Computed values

DFT (PBEsol) run on ZrHfCo₄Si₄ (space group #123), Ge_Si defect (site 2 of 2), 12.5% Ge finished: density of states within about 0.4 eV of the Fermi level = 0.581 states/eV per atom
r2SCAN meta-GGA run on α-Ti (space group P63/mmc) finished: density of states within about 0.4 eV of the Fermi level = 1.077 states/eV per atom